Computed values

1. otherwise H-passivated C(110) diamond surface, reaction SiH3* → SiH3(g) (desorption of a radical) at a surface C atom, neighbouring C site occupied by H, cell area 1.07 nm²: HSE06-D3(BJ)//r2SCAN+rVV10 (remark: not checked against measurements) energy change on desorption 2.92 eV